Simulation summary

r²SCAN run on Co1 In2 Ni1 in P4/mmm, No. 123, -2.4% biaxial strain in the (001) plane finished: magnetization M = 0.30 μB/atom
GGA-PBE run on Fe1 W1 in Cmmm, No. 65 finished: magnetization M = 0.00 μB/atom